With PBE+D3(BJ), we obtain for a neutral O interstitial in β-Si3N4 (P63/m) (28-atom cell, N-rich) (remark: doubtful: it includes the strain energy of another functional's geometry) a defect formation enthalpy ΔHf of 1.54 eV. Calculations on a neutral O vacancy in KReO4 (C2/c) (24-atom cell, from the pure elements) with DFT (PBEsol) yield a defect formation enthalpy ΔHf of 4.09 eV.